First-principles data

At the PBEsol level, Fe$_{5}$Ir$_{6}$Ga in C2/m, monoclinic (remark: not the ground state) shows an average distance from Ir to its 12 nearest neighbors of 2.624 Å.

At the r2SCAN level, a Ge-for-As substitution (site 1 of 5) in ordered In$_{0.25}$Al$_{0.75}$As in P$\bar{4}$m2, tetragonal (12.5% Ge substitution) shows a calculated energy of the lowest unoccupied state relative to the highest occupied state of 0.000 eV.

According to PBEsol, FeCo$_{4}$Ge in C2/m, monoclinic has a minimum nearest-neighbour distance of 2.428 Å.

According to PBEsol, a MnPdNiGa(100) slab in I$\bar{4}$m2, tetragonal (film 9.5 angstroms in thickness) has an electronic DOS in a window of about ±0.2 eV centered on the Fermi energy of 0.545 states/eV per atom, a spin polarization near the Fermi level of -21.35 % and a maximum local spin moment of 4.035 Bohr magnetons.

At the PBEsol level, a MgAg$_{2}$GeS$_{4}$(100) slab in I$\bar{4}$, tetragonal (film 14.1 angstroms in thickness) shows a calculated VBM–CBM gap of 1.2 eV.

According to mBEEF, a neutral Co vacancy in LaCoN$_{3}$ in P$\bar{1}$, triclinic (periodic cell with 30 atoms) (remark: doubtful: the moment doesn't fit the electron count, so bands are partly filled on this k-mesh) has a total spin magnetic moment of the cell of 4.869 Bohr magnetons and a maximum local spin moment of 1.277 Bohr magnetons.

At the r2SCAN level, Hf$_{2}$ZrNbN$_{4}$ in Pmm2, orthorhombic shows an electronic DOS in a window of about ±0.4 eV centered on the Fermi energy of 0.317 states/eV per atom.

At the r2SCAN level, V substituting for Mo in Bi2MoO6 in P42/mnm (1 in 4) shows a lattice constant a of 5.019 Å, a length of lattice vector c of 10.17 Å, an avg. dopant–NN distance (6 neighbors) of 1.910 Å and an atomic volume change ΔΩ/Ω$_{0}$ of -1.667 %.

At the AM05 level, CsTiSeS$_{2}$ in P$\bar{1}$, triclinic shows a hole effective mass (harmonic mean over directions) of 1.298 mₑ.

According to WC, a Mg$_{4}$RhCu(100) slab in I422, tetragonal (film 6.3 angstroms in thickness) has an E$_{vac}$ − E$_{F}$ of 3.0 eV.

At the r2SCAN level, Zn substituting for Cu in MgCu2F8 in I422 (1 in 8) shows a calculated energy of the lowest unoccupied state relative to the highest occupied state of 0.446 eV.

According to r2SCAN, In$_{2}$Ga$_{5}$GeP$_{2}$As$_{6}$ in P1, triclinic (near configuration) (remark: doubtful: the reference from which the result counts may be unsound) has an E$_{int}$ of the pair (< 0 for attraction) of -0.077 eV.

At the LDA level, the (110) surface of LiAlSe2 in I-42d (8.3 Å film) shows a γ$_{surf}$ of 0.6 J m-2.

At the PBEsol level, zinc blende MgSe shows a longitudinal wave velocity of the polycrystalline aggregate of 4.557 km s⁻¹, a polycrystalline transverse sound velocity of 2.141 km s⁻¹ and a Debye temperature (elastic) of 241.8 K.

At the HSEsol level, MoSi2-type Cr$_{2}$Al shows an electronic DOS in a window of about ±0.4 eV centered on the Fermi energy of 0.466 states/eV per atom.

According to HSE06, Ti$_{5}$GaSb$_{2}$ in I4/mcm, tetragonal has an electronic DOS in a window of about ±0.4 eV centered on the Fermi energy of 0.539 states/eV per atom.

According to r2SCAN+SOC, V substituting for Pd in Pd in Fm-3m (1 in 27) has an electronic DOS in a window of about ±0.4 eV centered on the Fermi energy of 1.449 states/eV per atom.

According to SOGGA11, Hf substituting for Co in Heusler MnCo2Si in Fm-3m (1 in 16) (remark: doubtful: it includes the strain energy of another functional's geometry) has an energy of substitution of 1.5 eV.

According to HSE06, a Sr$_{2}$RhGa(11$\bar{2}$0) slab in R3m, rhombohedral (film 4.3 angstroms in thickness) has a calculated VBM–CBM gap of 0.0 eV.

At the SevenNet-0 (machine-learned potential) level, neutral hydrogen at an interstitial site (H_i) in BaPdSbO6 in P312 (27 atoms per supercell, pure elements as reference) shows a defect formation energy of -1.5 eV.

At the HSE06 level, a Cs$_{2}$BeO$_{2}$(010) slab in C2/m, monoclinic (film 11.7 angstroms in thickness) shows a calculated VBM–CBM gap of 2.8 eV.

At the LDA level, the (100) surface of FeCo3Pd3 in Imm2 (6.6 Å film) shows a net magnetization of 1.3 Bohr magnetons per atom.

According to TM, a Po-for-S substitution in In$_{2}$S$_{2}$Se in I4$_{1}$md, tetragonal (sublattice concentration 1/16) (remark: doubtful: it includes the strain energy of another functional's geometry) has an energy of substitution of 1.0 eV.

According to HSE06, a sheet of Ta3CSe3 has a calculated energy of the lowest unoccupied state relative to the highest occupied state of 0.119 eV.

According to vdW-DF2, a La$_{3}$Rh$_{2}$PtSn$_{3}$(10$\bar{1}$0) slab in P$\bar{6}$2m, hexagonal (film 6.5 angstroms in thickness) has an electronic DOS in a window of about ±0.2 eV centered on the Fermi energy of 0.725 states/eV per atom.

At the HSE06+D3(BJ) level, a neutral Te-on-Se antisite defect (site 6 of 7) in ordered W$_{0.75}$Mo$_{0.25}$Se$_{1.75}$Te$_{0.25}$ in Pm, monoclinic (relative to the pure elements, supercell of 24 atoms) (remark: doubtful: it includes the strain energy of another functional's geometry) shows a defect formation energy of 0.6 eV.

At the r2SCAN level, a neutral Te vacancy (site 3 of 3) in ordered Hg$_{0.8}$Zn$_{0.2}$Se$_{0.4}$Te$_{0.6}$ in Cm, monoclinic (relative to the pure elements, supercell of 30 atoms) (remark: doubtful: a reported test of magnetic order or of stability may not show what is said of it) shows a defect formation energy of 1.6 eV.

According to r2SCAN+SOC, Ru$_{2}$PtAl$_{3}$ in Cmmm, orthorhombic has an electronic DOS in a window of about ±0.4 eV centered on the Fermi energy of 0.323 states/eV per atom.

According to vdW-DF3-opt1, a neutral O interstitial in Ir2B3 in P63/mmc (70-atom cell) (remark: doubtful: the cells may differ in a second way, such as a distortion that only some of them made, so their differences needn't come from the stated change) has an electronic DOS in a window of about ±0.4 eV centered on the Fermi energy of 0.204 states/eV per atom.

At the OFR2 level, Pb$_{2}$CdO$_{2}$I$_{2}$ in C2/m, monoclinic shows a hole effective mass (harmonic mean over directions) of 1.119 mₑ.

According to PET-OMat-S (machine-learned potential), a neutral As-on-Cu antisite defect (5-fold site) in Ba$_{2}$AgCu$_{3}$As$_{4}$ in P$\bar{4}$m2, tetragonal (relative to the pure elements, supercell of 30 atoms) has a defect formation energy of 0.7 eV.

According to r2SCAN, an In-for-Sr substitution (10-fold site) in palmierite-type Sr$_{3}$V$_{2}$O$_{8}$ (8.33% In substitution) has a lattice constant a of 5.620 Å, a length of lattice vector c of 19.95 Å, an avg. dopant–NN distance (10 neighbors) of 2.736 Å and an atomic volume change ΔΩ/Ω$_{0}$ of -0.448 %.